Simulation summary

compound & space group & case & method & remark & result \\
\hline
Nb5Mo4Co & P4/mmm & - & hybrid DFT (HSE06) & - & computed E$_g$ 0.00 eV \\
LuCuAs2 & P4/nmm & (100) surface, 3.8 Å film & hybrid DFT (HSE06) & doubtful & computed E$_g$ 0.29 eV \\
IrSbP & P2$_1$/c & - & hybrid DFT (HSE06) & - & enthalpy of formation -0.75 eV/atom \\
FePt$_4$Pd intermetallic & P4/mmm & (110) surface, 3.9 Å film & DFT-PBEsol & - & total magnetic moment per atom 0.66 μB/atom \\
Ni4Al & I4/m & (001) surface, 7.1 Å film & EAM (force field) & - & surface energy 2.11 J m⁻² \\
Hf$_2$Rh intermetallic & Fd$\bar{3}$m & neutral rhodium monovacancy, 24-atom cell, Rh-rich & PET-OMat-S (machine-learned potential) & - & ΔE$_f$ 3.09 eV \\
SrCa2Te3 & P-3m1 & I substituting for Te (next to 3 Ca and 3 Sr), 1 in 12 & DFT (r2SCAN) & - & substitutional energy 1.02 eV \\
AsP$_3$ & Pm & 2D sheet, 2 layers & HSE06+D3(BJ) & - & computed E$_g$ (direct) 1.865 eV \\
Ti$_3$PdAl$_2$ intermetallic & Cmmm & (100) surface, 7.6 Å film & DFT (r2SCAN) & - & surface energy 1.92 J m⁻² \\
ordered Zr$_{0.5}$Ti$_{0.5}$Se$_3$ & P$\bar{1}$ & - & r2SCAN+D3(BJ) & - & computed E$_g$ 0.42 eV \\
ZrNbO$_4$F & C2/m & - & hybrid DFT (HSE06) & - & computed E$_g$ 5.52 eV \\
NaCdSbS$_3$ & C2/c & neutral sulfur monovacancy (4-fold site), 24-atom cell, from the pure elements & DFT-PBEsol & - & ΔE$_f$ 1.80 eV \\
CaMg$_2$Rh intermetallic & Cmcm & - & rev-vdW-DF2 & - & DOS within ~0.4 eV of E$_F$ 0.479 states/eV per atom \\
sodium gold oxide (NaAuO$_2$) & Cmcm & neutral gold monovacancy, 48-atom cell, from the pure elements & MACE-MPA-0 (machine-learned potential) & - & ΔE$_f$ 2.37 eV \\
U3Fe2PtGa3 & P3 & Au substituting for Fe (next to 6 Ga and 3 U), 1 in 6 & MS1 & doubtful & DOS within ~0.4 eV of E$_F$ 1.397 states/eV per atom; spin polarization near the Fermi level 55.65 %; total spin moment per cell 11.04 Bohr magnetons; largest atomic spin magnetic moment 1.759 Bohr magnetons \\
CsClF$_6$ & R$\bar{3}$m & bromine replacing chlorine, 1 in 4 & DFT (r2SCAN) & - & computed maximum gap around the Fermi energy 3.460 eV; computed E$_{LUMO}$ − E$_{HOMO}$ 3.460 eV \\
Sc4RuCo & I422 & (100) surface, 9.4 Å film & DFT-PBEsol & - & computed E$_g$ 0.00 eV \\
La$_2$AgCu intermetallic & Pmc2$_1$ & (110) surface, 11.0 Å film & DFT (r2SCAN) & - & E$_{vac}$ − E$_F$ 3.72 eV \\
SiO$_2$ & - & (10$\bar{1}$1) thin film, about 14 Å thick & N12 & - & electron affinity χ 4.46 eV \\
Ti2Cr2C3N & R-3m & - & DFT-PBEsol & - & incompressibility 316 GPa \\
CoAl$_3$ intermetallic & Cmcm & neutral boron interstitial, 24-atom cell, Al-rich & MS1 & doubtful: it includes the strain energy of another functional's geometry & ΔE$_f$ 2.35 eV \\
InGa$_3$TeSe$_3$ & P1 & phosphorus replacing selenium (site 6 of 6), 1 in 12 & revPBE0 & doubtful & computed maximum gap around the Fermi energy 0.312 eV; computed E$_{LUMO}$ − E$_{HOMO}$ 0.000 eV; total spin moment per cell 0.500 Bohr magnetons; largest atomic spin magnetic moment 0.161 Bohr magnetons \\
Ni$_2$Cu$_3$Al$_3$ intermetallic & P$\bar{6}$2m & - & MACE-MPA-0 (machine-learned potential) & - & incompressibility 126 GPa \\
Sr$_3$Zn$_3$Ga intermetallic & P$\bar{1}$ & aluminum replacing zinc (next to 2 Zn), 1 in 12 & hybrid DFT (HSE06) & - & DOS within ~0.4 eV of E$_F$ 0.534 states/eV per atom \\